First-principles data

formula, space group, system, theory, mean atomic volume [Å^3/atom]
Rb2Ag2SeTe, "P-6m2, No. 187", -2% biaxial strain in the (10-10) plane, r²SCAN+SOC, 31.3
Ti2PdFeZn2In2, "P-4m2, No. 115", -, PET-OMat-S (machine-learned potential), 16.1
Cd7S4Se3, R3m, -, PET-OMat-S (machine-learned potential), 27.7
AgCu4Al3, "P3m1, No. 156", -, GGA-PBEsol, 13.7
CuGeAsTe, "R3m, No. 160", -, GGA-PBEsol, 24.2
Ta2Mn, "P2_1/m, No. 11", -, HISS, 15.7
SrAlGaB2O7, "R3, No. 146", +3% biaxial strain in the (0001) plane, optB88-vdW, 15.0
Sr2IrPtCN, "F222, No. 22", -, GGA-PBEsol, 18.8
KBr2, "R-3m, No. 166", -, GGA-PBEsol, 43.9
SrB2C2, "I4/mcm, No. 140", -, PBEsol+D3(BJ), 11.4
Ag4Cd2Si2Se7S, Pm, -, HSE, 25.5
CsAlC2S2O4, P-1, -, GGA-PBEsol, 17.2